CuNi3 in R-3m, pair: Cu Ni / PET-OMATPES, in a cluster expansion on structures that the potential relaxed and DFT didn't / share of antisites at 1000 K by a learned potential's cluster expansion: 75 % / ordering energy by a learned potential's cluster expansion: 10 meV per atom
FeCoCa2O6 in P2_1/c / r2SCAN+U / largest atomic moment: 3.10 μB / magnetisation: 0.77 T / size of the spin polarisation at Fermi level: 100 % / lead of parallel spins over the best other order: 17 meV per magnetic atom